Calculated properties

crystal  system  functional  remark  core-level Hf 4f7/2 binding-energy shift (relative to Hf bonded to O and 11 C in gaseous Hf(MeCp)2Me(OMe)) [eV]  initial-state part of the Hf 4f7/2 shift (relative to Hf bonded to O and 11 C in gaseous Hf(MeCp)2Me(OMe)) [eV]  final-state (screening) part of the Hf 4f7/2 shift (relative to Hf bonded to O and 11 C in gaseous Hf(MeCp)2Me(OMe)) [eV]
hydroxylated monoclinic HfO2(-111) surface (2.3 terminal OH/nm², 2.3 bridging OH/nm²)  Hf atom (in C12H14Hf; bonded to 10 C, and to 2 O of the surface) of the adsorbed product of the step O-H* + O-Hf(MeCp)2(OMe)* → (O)2Hf(MeCp)2* + MeOH (earlier: Hf(MeCp)2Me(OMe) binds at O-H and loses Me as CH4), adsorption density 0.76 nm⁻²  r²SCAN ΔSCF on r²SCAN+rVV10 geometries  not checked against measurements; the product may have lower forms; less sure for a transition metal in a compound  0.45  1.39  -0.94